Calculated properties

Within r2SCAN+rVV10, C10H10S8 [P-1] is found to have an electron effective mass along an axis tilted 18 degrees from [110] of 4.9 m_e, an electron effective mass along an axis tilted 12 degrees from [1−10] of 10 m_e and an electron effective mass at 8° from c* of 29 m_e.
CsAu(N3)4 [C2/c] was studied in DFT-r2SCAN, where its electron effective mass along an axis tilted 8 degrees from [10−1] equals 2.3 m_e, its electron mass parallel to the b-axis equals 6.5 m_e and its electron effective mass along an axis tilted 20 degrees from [101] equals 18 m_e.
Within DFT-r2SCAN, Sr2ScReO6 [P21/c] is found to have a m_e* at 22° from the (100) plane normal of 1.5 m_e, an electron mass parallel to the b-axis of 4.1 m_e and an electron effective mass along an axis tilted 2 degrees from [10−1] of 14 m_e.
Within r2SCAN+U, CoRuF6 [P1] is found to have an electron effective mass along an axis tilted 7 degrees from [111] of 21 m_e and an electron effective mass along an axis tilted 25 degrees from [01−1] of 39 m_e.
Within DFT-r2SCAN, SrBiBS4 [P21/m] is found to have an electron mass parallel to the b-axis of 0.29 m_e, an electron effective mass at 15° from c* of 0.83 m_e and an electron effective mass m_e* at 15° from a of 3.9 m_e.
Within r2SCAN+rVV10, CsTlCuCl4 [P21/m] is found to have an electron effective mass at 4° from c* of 47 m_e.
Within r2SCAN+rVV10, C12H12F4O8Zn [P-1] is found to have an electron effective mass m_e* at 8° from a of 1.8 m_e, an electron effective mass along an axis tilted 12 degrees from [111] of 7.3 m_e and an electron effective mass along an axis tilted 9 degrees from [01−1] of 40 m_e.
SrNdCuSe2S [Cmcm] was studied in DFT-r2SCAN, where its effective electron mass in the a direction equals 0.35 m_e, its electron mass parallel to the b-axis equals 0.83 m_e and its electron mass parallel to the c-axis equals 0.95 m_e.
K3La2CeSe6 [C2/m] was studied in r2SCAN+rVV10, where its electron effective mass m_e* at 2° from a equals 9.1 m_e, its electron mass parallel to the b-axis equals 9.6 m_e and its electron effective mass at 2° from c* equals 17 m_e.
Tl2TiO3 [Pnma] was studied in DFT-r2SCAN, where its electron mass parallel to the c-axis equals 0.30 m_e, its effective electron mass in the a direction equals 0.46 m_e and its electron mass parallel to the b-axis equals 0.71 m_e.
CsNa2MnO4 [I-42m] was studied in r2SCAN+U, where its electron eff. mass (ab plane) equals 47 m_e and its electron mass parallel to the c-axis equals 7.2 m_e.
Within r2SCAN+rVV10, K2AgI3 [Pnma] is found to have an electron mass parallel to the b-axis of 0.26 m_e, an effective electron mass in the a direction of 0.37 m_e and an electron mass parallel to the c-axis of 0.40 m_e.
Within DFT-r2SCAN, Ca3MgO4 [P4/mmm] is found to have an electron eff. mass (ab plane) of 0.45 m_e and an electron mass parallel to the c-axis of 12 m_e.
Within r2SCAN+rVV10, Sr4Sn2Se9 [Pbam] is found to have an electron mass parallel to the c-axis of 0.37 m_e, an effective electron mass in the a direction of 0.52 m_e and an electron mass parallel to the b-axis of 2.5 m_e.
HgInPSe [R3m] was studied in r2SCAN+rVV10, where its electron eff. mass (ab plane) equals 0.039 m_e and its electron mass parallel to the c-axis equals 0.048 m_e.
Within r2SCAN+rVV10, C12H16CoN6O2S2 [P-1] is found to have an electron effective mass along an axis tilted 18 degrees from [10−1] of 12 m_e, an electron effective mass along an axis tilted 12 degrees from [101] of 34 m_e and an effective mass of electrons (14° from the normal to the a–c plane) of 45 m_e.
TcBr3Cl [Cc] was studied in r2SCAN+rVV10, where its electron effective mass at 5° from the c axis equals 6.2 m_e, its electron mass parallel to the b-axis equals 9.5 m_e and its m_e* at 5° from the (100) plane normal equals 16 m_e.
Within DFT-r2SCAN, Ag2MgZr2F14 [C2/m] is found to have an electron mass parallel to the b-axis of 1.8 m_e, a m_e* at 3° from the (100) plane normal of 21 m_e and an electron effective mass at 3° from the c axis of 39 m_e.
Tl2AcBiS4 [P2/m] was studied in r2SCAN+rVV10, where its electron mass parallel to the b-axis equals 0.15 m_e, its conduction-band effective mass along the [101] axis equals 0.22 m_e and its electron effective mass along an axis tilted 3 degrees from [10−1] equals 0.96 m_e.
C10H14Br2ClN [P-1] was studied in r2SCAN+rVV10, where its effective electron mass in the a direction equals 1.7 m_e and its electron effective mass perpendicular to the ac plane equals 21 m_e.
Within r2SCAN+rVV10, Zn2(BO3)(OH)·H2O [P1] is found to have an electron effective mass m_e* at 9° from a of 0.48 m_e, an electron effective mass along an axis tilted 10 degrees from [01−1] of 0.50 m_e and an electron effective mass along an axis tilted 20 degrees from [011] of 0.51 m_e.
Within DFT-r2SCAN, Rb3K(TeO3)2 [P-3m1] is found to have an electron eff. mass (ab plane) of 1.0 m_e and an electron mass parallel to the c-axis of 2.6 m_e.
Within r2SCAN+U+rVV10, TlCuMnCl6 [C2] is found to have an electron effective mass at 15° from c* of 2.0 m_e, an electron mass parallel to the b-axis of 2.6 m_e and an electron effective mass m_e* at 15° from a of 12 m_e.
Within r2SCAN+rVV10, C6H4Cl2CuN2S [P21/m] is found to have an electron effective mass along an axis tilted 5 degrees from [101] of 31 m_e and an electron effective mass m_e* at 20° from a of 46 m_e.
NH4Y(SO4)2·H2O [P21/c] was studied in DFT-r2SCAN, where its electron effective mass at 12° from the c axis equals 2.4 m_e, its electron mass parallel to the b-axis equals 5.0 m_e and its m_e* at 12° from the (100) plane normal equals 5.7 m_e.
Within DFT-r2SCAN, La2AgAlS5 [Cmc21] is found to have an effective electron mass in the a direction of 0.54 m_e, an electron mass parallel to the c-axis of 1.1 m_e and an electron mass parallel to the b-axis of 11 m_e.
Within r2SCAN+rVV10, K3Y3PaS8 [R-3m] is found to have an electron eff. mass (ab plane) of 0.88 m_e and an electron mass parallel to the c-axis of 0.93 m_e.
C7H18Br2N4OPdS [P-1] was studied in r2SCAN+rVV10, where its electron effective mass at 5° from the c axis equals 7.5 m_e and its electron effective mass m_e* at 7° from a equals 8.9 m_e.
Ba4Ga(CN2)N3 [P21/c] was studied in DFT-r2SCAN, where its electron effective mass at 10° from the c axis equals 1.4 m_e, its electron mass parallel to the b-axis equals 1.5 m_e and its m_e* at 10° from the (100) plane normal equals 2.5 m_e.
Rb2CrCl5 [P4/mmm] was studied in r2SCAN+U+rVV10, where its electron mass parallel to the c-axis equals 0.32 m_e.
LiAlSi2O6·H2O [P1] was studied in DFT-r2SCAN, where its electron effective mass along an axis tilted 15 degrees from [011] equals 0.54 m_e and its effective mass of electrons in the plane perpendicular to that direction equals 0.52 m_e.
Within DFT-r2SCAN, Ba3Ho2WO9 [P-3m1] is found to have an electron eff. mass (ab plane) of 1.0 m_e and an electron mass parallel to the c-axis of 1.6 m_e.